Simulation summary

Crystal  Symmetry  Case  Method  Result
ordered Mg$_{0.5}$Cd$_{0.5}$S  Pmmn  -  r2SCAN  a-axis length 3.774 angstrom; lattice parameter b 5.330 angstrom; length of lattice vector c 7.572 angstrom
Sc$_5$GeS$_5$  -  film with its surfaces parallel to the (100) planes, slab thickness of about 11 Å, surface indexed in the ordered cell  PBEsol  a-axis length 5.200 angstrom; lattice parameter b 7.339 angstrom; mean nearest-neighbor separation 2.520 angstrom; separation of the outermost nuclei along the surface normal 9.474 angstrom
Al$_3$CuAg$_2$W$_2$  P4mm  -  r2SCAN  a-axis length 3.801 angstrom; length of lattice vector c 8.390 angstrom
Hg3Zn5S8  Pm  -  r2SCAN  a-axis length 6.892 angstrom; lattice parameter b 3.916 angstrom; length of lattice vector c 12.93 angstrom
Cd5Hg3Te8  P-4  S substituting for Te (next to 2 Cd and 2 Hg), 12.5% S  HSE06  a-axis length 6.483 angstrom; length of lattice vector c 12.95 angstrom; avg. dopant–NN distance (4 neighbors) 2.614 angstrom; change in cell volume per atom -3.768 %
TiVWCo9  R3m  -  PBEsol  a-axis length 4.982 angstrom; length of lattice vector c 18.14 angstrom; density ρ 10.39 g/cm^3; mean nearest-neighbor separation 2.429 angstrom; avg. distance from Co to its 12 NNs 2.481 angstrom
CuSc$_4$Mg$_3$  P4/mmm  -  r2SCAN  a-axis length 3.316 angstrom; length of lattice vector c 15.85 angstrom
Tl2Cu2ZrS4  P-1  Sb substituting for S (3-fold site), 1 in 12  r2SCAN  a-axis length 3.802 angstrom; lattice parameter b 7.177 angstrom; length of lattice vector c 7.791 angstrom; average nearest-neighbor distance at the doped site 2.592 angstrom; change in cell volume per atom 2.522 %
orthorhombic SiSe2  Ibam  Ru substituting for Si, 1 in 12  r²SCAN+D3(BJ)  a-axis length 5.848 angstrom; lattice parameter b 9.764 angstrom; length of lattice vector c 5.909 angstrom; avg. dopant–NN distance (4 neighbors) 2.357 angstrom; change in cell volume per atom 0.301 %
TaSi3C4  Amm2  -  r2SCAN  a-axis length 3.146 angstrom; lattice parameter b 6.414 angstrom; length of lattice vector c 9.021 angstrom
FeSeF  P3m1  -  rev-vdW-DF2  a-axis length 3.164 angstrom; length of lattice vector c 5.501 angstrom; density ρ 5.354 g/cm^3; mean nearest-neighbor separation 2.221 angstrom; avg. distance from Fe to its 3 NNs 2.123 angstrom
PdAu2Zn2  R-3m  -  r2SCAN  a-axis length 4.309 angstrom; length of lattice vector c 14.42 angstrom; density ρ 13.56 g/cm^3; mean nearest-neighbor separation 2.626 angstrom; min. internuclear distance 2.618 angstrom
CoIr$_3$  C2/m  -  PBEsol  a-axis length 4.638 angstrom; lattice parameter b 2.677 angstrom; length of lattice vector c 8.694 angstrom
AgAu$_2$Pd$_5$  Pbam  Cd$_{Ag}$ defect, substitution level 1/4  r2SCAN  a-axis length 5.649 angstrom; lattice parameter b 11.28 angstrom; length of lattice vector c 3.980 angstrom; avg. dopant–NN distance (12 neighbors) 2.832 angstrom; change in cell volume per atom 0.313 %
Ga$_7$N$_3$As$_4$  R3  -  r2SCAN  a-axis length 9.602 angstrom; length of lattice vector c 8.935 angstrom
Rh$_9$Sc$_2$La  C2/m  -  PBEsol  a-axis length 8.934 angstrom; lattice parameter b 5.160 angstrom; length of lattice vector c 9.022 angstrom
delafossite CuLaO$_2$  R$\bar{3}$m  Mo$_{Cu}$ defect, substitution level 1/8  r2SCAN  a-axis length 3.846 angstrom; length of lattice vector c 17.14 angstrom; avg. dopant–NN distance (2 neighbors) 2.048 angstrom; change in cell volume per atom 1.149 %
Ga$_5$U$_3$  Cmmm  -  PBEsol  a-axis length 8.048 angstrom; lattice parameter b 9.069 angstrom; length of lattice vector c 3.860 angstrom
NbHf$_4$C$_5$  C2/m  Zr$_{Hf}$ defect (site 1 of 2), substitution level 1/12  r2SCAN  a-axis length 5.645 angstrom; lattice parameter b 3.259 angstrom; length of lattice vector c 13.45 angstrom; avg. dopant–NN distance (6 neighbors) 2.330 angstrom; change in cell volume per atom 0.307 %
Zn$_4$Sc$_3$Si$_2$  P$\bar{6}$2m  -  r2SCAN  a-axis length 6.461 angstrom; length of lattice vector c 4.087 angstrom; density ρ 5.087 g/cm^3; mean nearest-neighbor separation 2.605 angstrom; min. internuclear distance 2.498 angstrom
GaNi$_2$Sc$_3$  P4/mmm  -  r2SCAN  a-axis length 3.181 angstrom; length of lattice vector c 9.857 angstrom; density ρ 5.362 g/cm^3; mean nearest-neighbor separation 2.749 angstrom; min. internuclear distance 2.710 angstrom
TaTe$_4$  C2/c  -  PBEsol  a-axis length 9.202 angstrom; lattice parameter b 9.221 angstrom; length of lattice vector c 6.779 angstrom
4H-SnS$_2$  P6$_3$mc  Mo$_{Sn}$ defect, substitution level 1/8  r²SCAN+rVV10  a-axis length 3.659 angstrom; length of lattice vector c 11.80 angstrom; avg. dopant–NN distance (6 neighbors) 2.472 angstrom; change in cell volume per atom -1.354 %
AlMgB$_4$  P6/mmm  Tl$_{Al}$ defect, substitution level 1/4  r2SCAN  a-axis length 3.078 angstrom; length of lattice vector c 6.890 angstrom; avg. dopant–NN distance (12 neighbors) 2.488 angstrom; change in cell volume per atom 6.166 %